1. dissociative electron attachment to gas-phase HfCl₃(NSi₂H₆) yielding HfCl₂(NSi₂H₆)⁻ + Cl: B2GP-PLYP-D3(BJ)//ωB97X-D3(BJ) (remark: not checked against measurements) Eth (thermochemical, 0 K) 3.99 eV